Simulation summary

Q: What does r²SCAN give for an O atom (bonded to 2 Ga and 1 Zn; 3.50 Å from the defect) at an O vacancy holding two H (charge 0; as two H on metals; the missing O was bonded to 2 Ga and 1 Zn; nearest metals Ga at 1.9 Å, Zn at 2.1 Å, Ga at 2.5 Å, Ga at 3.1 Å and Zn at 3.4 Å) in InGaZnO₄ in the amorphous state (remark: such values missed their lab check; a learned potential made the glass)?
A: The ¹⁷O NMR quadrupolar coupling parameter C_Q is 4.19 MHz and the EFG tensor asymmetry is 0.28.